second transition state in the aqueous cleavage of the Si-C bond of SiF3-C2H5 (a cluster model of a low-k film, as made or after a plasma) by OH⁻, 3 further explicit waters, etchant at 1 mol/L, associative path; at this point: Si-O forms, Si-C breaks and H transfer by ωB97M-V/SMD//B3LYP-D4 => Wiberg bond order between the central Si and the leaving C 0.36, intrinsic atomic orbital (IAO) charge on the Si center 1.93 e, IAO partial charge of the leaving carbon atom -0.71 e, Wiberg index for the partially formed Si-O bond 0.41
intermediate of OH⁻-mediated Si-C bond cleavage in Si(OH)3-CH3, a cluster model of low-k organosilicate glass, in aqueous solution, 6 further explicit waters, etchant at 1 mol/L, associative path; at this point: adduct by ωB97M-V/SMD//B3LYP-D4 => Wiberg bond order between the central Si and the leaving C 0.75, intrinsic atomic orbital (IAO) charge on the Si center 1.77 e, IAO partial charge of the leaving carbon atom -0.93 e
second transition state in the aqueous oxidation of the Si-C bond of Si(OH)2F-CH2SiH3 (a cluster model of SiC or SiCO) by H2O2, 3 further explicit waters, etchant at 1 mol/L, multistep oxidation; at this point: C-O forms, Si-C breaks, O-O breaks and H transfer by ωB97M-V/SMD//B3LYP-D4 (remark: probably too high, as this functional overestimates saddles with a long O-O bond) => Wiberg bond order between the central Si and the leaving C 0.52, intrinsic atomic orbital (IAO) charge on the Si center 1.89 e, IAO partial charge of the leaving carbon atom -1.00 e
first intermediate in the aqueous cleavage of the Si-C bond of Si(OH)F2-CH2SiH3 (a cluster model of SiC or SiCO) by two HF, 3 further explicit waters, etchant at 1 mol/L, its parts already together, associative path; at this point: adduct by ωB97M-V/SMD//B3LYP-D4 => Wiberg bond order between the central Si and the leaving C 0.78, intrinsic atomic orbital (IAO) charge on the Si center 1.93 e, IAO partial charge of the leaving carbon atom -1.13 e
the third transition state in the aqueous cleavage of the Si-C bond of SiF3-CH2NH2 (a cluster model of a low-k film, as made or after a plasma) by HF, 3 further explicit waters, etchant at 1 mol/L, associative path; at this point: Si-C breaks and H transfer by ωB97M-V/SMD//B3LYP-D4 => Wiberg bond order between the central Si and the leaving C 0.26, intrinsic atomic orbital (IAO) charge on the Si center 2.00 e, IAO partial charge of the leaving carbon atom -0.58 e